Simulation summary

We ran PBEsol on r²SCAN+rVV10 geometries on a freestanding ZrO2 membrane with (010) faces and 6 cation layers, derived from the polar oIII polymorph (Pca2_1) (P ∥ c, 1 × (O → NH) per face, 27 Å² cell) (remark: not checked against measurements; sensitive to the arrangement of H) and found that its magnitude of the difference between its faces' vacuum levels is 0.00 eV.
When a free-standing (112) film of 8 cation layers cut from tetragonal (P42/nmc) Hf0.5Zr0.5O2 (indexed on a 3.6 × 3.6 × 5.2 Å cell, Hf and Zr in alternate planes, with 3 HF taken up on each face per 37 Å² cell) is calculated with PBEsol on r²SCAN+rVV10 geometries (remark: not checked against measurements; it may have no barrier to the lower form; sensitive to the arrangement of H; only metastable), the magnitude of the difference between its faces' vacuum levels is 0.00 eV.
When a free-standing HfO2 slab (parent phase: tetragonal P42/nmc, orientation: (112), cation layers: 8) (reference cell for hkl: 3.6 × 3.6 × 5.2 Å, O → NH substitutions per face: 3 per 36 Å²) is calculated with LDA on r²SCAN+rVV10 geometries (remark: not checked against measurements; sensitive to the arrangement of H), the magnitude of the difference between its faces' vacuum levels is 0.00 eV.
We ran PBEsol on r²SCAN+rVV10 geometries on a free-standing (001) film of 6 cation layers cut from anatase (I41/amd) TiO2 (2×2 cell, with 3 HF taken up on each face per 57 Å² cell) (remark: not checked against measurements; sensitive to the arrangement of H) and found that its magnitude of the difference between its faces' vacuum levels is 0.00 eV.